Calculated properties

Within r2SCAN+rVV10, R3m Sb2TeSe2(0001) on Fm-3m SrO(100) is found to have a work of separation of 0.34 J/m², a shortest interatomic distance across the interface of 3.50 Å and an interface dipole potential step ΔV of 0.48 eV. Within r2SCAN+rVV10, Ta5N6(0001) on Pd5B2(201) is found to have a work of separation of 3.24 J/m², a shortest interatomic distance across the interface of 2.24 Å and a junction contact potential of -0.71 eV. TiAl(110) on RuP2(101) was studied in r2SCAN+rVV10 (remark: this method failed a lab check: work of separation), where its work of separation equals 3.80 J/m². Co2MnAl(100) on Cu2ZnGeSe4(001) was studied in r2SCAN+rVV10 (remark: this method failed a lab check: work of separation), where its work of separation equals 2.17 J/m². Within r2SCAN+rVV10, CaSO4(100) on BaGeF6(11-20) is found to have a work of separation of 0.29 J/m², a shortest interatomic distance across the interface of 2.44 Å and an interface dipole potential step ΔV of 0.18 eV. SrNb4O6(001) on Cu3Al(021) was studied in r2SCAN+rVV10, where its work of separation equals 1.63 J/m², its shortest interatomic distance across the interface equals 1.90 Å and its junction contact potential equals -3.32 eV. Within r2SCAN+rVV10, NiSi(011) on RuAs2(010) (remark: this method failed a lab check: work of separation) is found to have a work of separation of 2.10 J/m². hexagonal La(0001) on V5Si3(110) was studied in r2SCAN+rVV10, where its work of separation equals 3.04 J/m², its shortest interatomic distance across the interface equals 2.54 Å and its junction contact potential equals -1.43 eV. Within r2SCAN+rVV10, MnF2(100) on SrBiO3(010) is found to have a work of separation of 1.44 J/m², a shortest interatomic distance across the interface of 1.95 Å and an interface dipole potential step ΔV of 0.83 eV. Pnma Ni2Si(001) on Pnma Sr2Si(100) was studied in r2SCAN+rVV10 (remark: this method failed a lab check: work of separation), where its work of separation equals 1.97 J/m². monoclinic Ga2O3(100) on MgSe(100) was studied in r2SCAN+rVV10, where its work of separation equals 0.47 J/m², its shortest interatomic distance across the interface equals 2.07 Å and its interface dipole potential step ΔV equals -0.03 eV. Li2CN2(101) on triclinic HfZrO4(101) [baddeleyite (-101)] was studied in r2SCAN+rVV10, where its work of separation equals 1.20 J/m², its shortest interatomic distance across the interface equals 1.79 Å and its interface dipole potential step ΔV equals -1.22 eV. Ta(110) on SrO(001) (rock salt structure) was studied in r2SCAN+rVV10 (remark: this method failed a lab check: a work of adhesion's change between two substrates), where its work of separation equals 1.20 J/m², its min(W_sep, 2γ_metal) equals 1.20 J/m² and its contact angle θ equals 125 deg. Within r2SCAN+rVV10, Ag(001)/rutile-type TiO2(101) (remark: this method failed a lab check: a work of adhesion's change between two substrates) is found to have a work of separation of 0.83 J/m², a min(W_sep, 2γ_metal) of 0.83 J/m² and a contact angle θ of 111 deg. Within r2SCAN+rVV10, ZrSi2(010) on KPrO2(10-14) (remark: this method failed a lab check: work of separation) is found to have a work of separation of 2.26 J/m². Within r2SCAN+rVV10, TmAu(111) on Zr(0001) is found to have a work of separation of 2.78 J/m², a shortest interatomic distance across the interface of 2.77 Å and a junction contact potential of -0.65 eV. Bi(0001)/W2B(101) was studied in r2SCAN+rVV10, where its work of separation equals 2.02 J/m², its min(W_sep, 2γ_metal) equals 0.62 J/m², its contact angle θ equals 0 deg and its interfacial separation equals 1.77 Å. Ag(110) on Ba3P4(010) was studied in r2SCAN+rVV10 (remark: this method failed a lab check: work of separation), where its work of separation equals 0.97 J/m². Within r2SCAN+rVV10, PdCoO2(01-12) on InAs(110) (remark: this method failed a lab check: work of separation) is found to have a work of separation of 1.27 J/m². Within r2SCAN+rVV10, hexagonal La(0001) on PtSe2(0001) is found to have a work of separation of 2.28 J/m², a shortest interatomic distance across the interface of 3.01 Å and a junction contact potential of -1.58 eV. Cu3Au(110) on MgAg(110) was studied in r2SCAN+rVV10, where its work of separation equals 2.60 J/m², its shortest interatomic distance across the interface equals 2.63 Å and its junction contact potential equals 0.50 eV. hexagonal CdSe(10-10) on HfS2(0001) was studied in r2SCAN+rVV10, where its work of separation equals 0.21 J/m², its shortest interatomic distance across the interface equals 3.15 Å and its interface dipole potential step ΔV equals 0.07 eV. Within r2SCAN+rVV10, RuIn3(100) on TeO2(110) is found to have a work of separation of 1.84 J/m², a shortest interatomic distance across the interface of 2.02 Å and an interface dipole potential step ΔV of -0.97 eV. SiGe(110) on rhombohedral MoS2(0001) was studied in r2SCAN+rVV10, where its work of separation equals 0.27 J/m², its shortest interatomic distance across the interface equals 3.08 Å and its interface dipole potential step ΔV equals -0.16 eV.